cobalt-doped ZrO₂, monoclinic P21/c polymorph, 9.38% cation-site substitution, 4.69% of O sites vacant as compensation (zero external stress, random alloy modelled by one Zr₂₉Co₃O₆₁ SQS) was studied in DFT (PBEsol), where its mean static permittivity (at fixed strain) equals 19.7, its lowest principal static permittivity (at fixed strain) equals 17.3, its middle principal static permittivity (at fixed strain) equals 20.6 and its highest principal static permittivity (at fixed strain) equals 21.3.
one Ta atom on defect-free freestanding single-layer GaS was studied in HSE06+rVV10 on r2SCAN+rVV10 geometries (remark: the same calculation in r2SCAN+rVV10 missed its lab check; a lower state that displaces an atom of the sheet isn't counted), where its binding energy (at its deepest site, against the free atom, positive if bound) equals 4.03 eV.
the surface reaction Si₃H₈(ads) + I(ads) → SiH₃SiH₂SiH₂(ads) + HI(ads) on Si-terminated TiSi(210) (lattice parameters b < c < a) was studied in r2SCAN+rVV10//rev-vdW-DF2 (remark: the same calculation in rev-vdW-DF2 missed its lab check; an adsorbate has partly split), where its activation barrier from the separately adsorbed reactants equals 1.25 eV.
A full inhibitor layer of tris(dimethylamino)(methyl)silane (bound by SiMe(NMe2)3 + H* → SiC5H15N2* + C2H7N) on amorphous SiO₂ surface with an OH density of 4.1 nm⁻² (lateral cell area 1.45 nm², 1.4 molecules per square nanometre) was studied in optB88-vdW//r2SCAN+rVV10 (remark: r2SCAN+rVV10 missed its lab check on layers' densities and losses; one patch of a glass that a learned potential made; the slab has a lower form), where its mean reaction energy per molecule equals -1.50 eV and its reaction energy of putting back the most weakly held molecule equals -1.48 eV.
Within ωB97M-V/SMD//B3LYP-D4, Si-O bond breaking by H2O in the water-solvated Si(OH)₃-OSi(OH)₃ cluster model of SiO₂ (associative pathway in pure water, 2 extra explicit H2O) (remark: this method missed its lab check) is found to have a Gibbs energy barrier at 25 °C (largest rise from the reactants or any minimum reached first) of 88.5 kJ/mol and a log10 of the Eyring rate per bond in s⁻¹ (25 °C, in pure water) of -2.7.
gaseous HfCl(OH)⁺ (doublet, cation of: chloro(hydroxo)hafnium) was studied in ωB97X-D3(BJ), where its harmonic wavenumber (mode 1 of 6 in ascending order) equals 135 cm-1, its harmonic wavenumber (mode 2 of 6 in ascending order) equals 445 cm-1, its harmonic wavenumber (mode 3 of 6 in ascending order) equals 467 cm-1, its harmonic wavenumber (mode 4 of 6 in ascending order) equals 472 cm-1, its harmonic wavenumber (mode 5 of 6 in ascending order) equals 811 cm-1 and its harmonic wavenumber (mode 6 of 6 in ascending order) equals 3887 cm-1.
Within LAK on r2SCAN geometries, a Ga atom (bonded to 4 O; 3.69 Å from the defect) at an O vacancy holding one H (charge -1; as H on metal; the missing O was bonded to 3 In and 1 Ga; nearest metals Ga at 2.3 Å, In at 2.3 Å, In at 2.4 Å, In at 2.5 Å and Zn at 3.1 Å) in amorphous In-Ga-Zn oxide (In:Ga:Zn = 1:2:1) (remark: such values missed their lab check; a learned potential made the glass; it may ionize in a larger cell; metals trap two of the electrons, and in HSE06 such forms are almost never as stable as charge +1; includes a lasting rearrangement of the glass) is found to have a quadrupole coupling C_Q of ⁷¹Ga of 16.3 MHz.
the gas-phase dissociative electron attachment e⁻ + PCl2(SMe) → PCl(SMe)⁻ + Cl was studied in B2GP-PLYP-D3(BJ)//ωB97X-D3(BJ) (remark: not checked against measurements), where its thermochemical threshold energy at 0 K equals 1.51 eV.
Within r2SCAN ΔSCF on r2SCAN+rVV10 geometries, a C atom (bonded to O and Co) of intact adsorbed Co(CO)3(NO) on clean RuAl(110) (surface coverage 1.00 nm⁻²) (remark: its lab check passed, but had no case like this; at best metastable, as a reacted form is lower) is found to have a core-level C 1s binding energy (from the Fermi level, calibrated to one measured line) of 285.85 eV.
the gas-phase reaction Ti(iBu)Cl3 → TiHCl3 + Me2C=CH2 was studied in transition-state theory on ωB97M(2)//PBE0-D3(BJ) (remark: not checked against measurements; the saddle lies below the separated products), where its log10 of the high-pressure rate constant in s⁻¹ (200 °C) equals 0.1, its log10 of the high-pressure rate constant in s⁻¹ (300 °C) equals 2.4 and its log10 of the high-pressure rate constant in s⁻¹ (400 °C) equals 4.1.
Within hybrid DFT (HSE06), near-interface oxygen vacancy in a-ZrO₂/a-SiO₂ (5.6 Å into a-ZrO₂ from interface 1, 3 Zr neighbors (E_F = E_VBM of a-ZrO₂, μ set by O₂ molecules)) (remark: one site in one model; a lower structure may be missing; not checked against measurements) is found to have a formation energy (charge +2) of -2.38 eV.
the gas-phase EI fragmentation ZrOI + e⁻ → [ZrI]⁺ + O + 2e⁻ was studied in r2SCAN-D4//ωB97X-D3(BJ) (remark: not checked against measurements), where its thermochemical threshold energy at 0 K equals 14.37 eV.